[r2SCAN0] ilmenite-type nickel titanate, uniaxial strain ∥ [11̄00]: +3% (remark: not the ground state): calculated band gap = 5.54 eV
[r²SCAN] T2-MgAl₂C₂: ΔEf = -0.25 eV atom⁻¹